Calculated properties

At the PET-OMat-S (machine-learned potential) level, Sc₅MoN₆ in C2/m, no. 12 shows a bulk modulus of 210 GPa.
According to vdW-DF3-opt2, RbSnCl₃ (rubidium tin trichloride) in P2₁/m, no. 11 (remark: doubtful: it includes the strain energy of another functional's geometry) has a formation energy of -1.6 eV/atom.
At the DFT-PBEsol level, GdGa₂(11-20) in P6/mmm, no. 191 (6.3 Å slab) shows a mean distance to the nearest neighbour of 2.696 Å, a distance between the film's outermost nuclei of 4.482 Å and a shortest distance between two atoms of 2.487 Å.
According to rev-vdW-DF2, vacancy-ordered double perovskite rubidium hexaiodopalladate(111) (6.4 Å slab) has a surface energy of 0.2 J/m2.
At the optB88-vdW level, Lu₂Ni₂In(100) in P4/mbm, no. 127 (7.2 Å slab) (remark: doubtful: it includes the strain energy of another functional's geometry) shows a surface energy of 1.5 J/m2.
According to DFT-HSE06, a lead dopant on a gallium site (2-fold site) in SrNi₂Ga₉ in P6/mmm, no. 191 (1-in-18 replacement) (remark: doubtful: the cell's symmetry or starting geometry may have kept it from a lower structure) has a substitution energy of 1.6 eV.
At the PET-OMAD-S (machine-learned potential) level, HfIrCuAl in F-43m, no. 216 shows a shear modulus (Hill average) of 30.29 GPa, a Young's modulus (Hill average) of 85.87 GPa, an elastic constant C11 of 192.8 GPa, an elastic constant C12 of 163.6 GPa, an elastic constant C44 of 49.18 GPa and a Poisson's ratio (Hill average) of 0.417.
At the r2SCAN-L level, Cu substituting for Si in La2Ni2GeSi in P4mm (1 in 4) (remark: doubtful: it includes the strain energy of another functional's geometry) shows a substitution energy of 1.5 eV.